Calculated properties

Formula & Space group & Theory & Result \\
\hline
Cd₂HgS₂Se & Imm2 & SCAN+rVV10 & energy of formation -0.56 eV per atom \\
ordered CaSe₀.₇₅Te₀.₂₅ & I4/mmm & optB88-vdW & calculated smallest direct gap 1.892 eV \\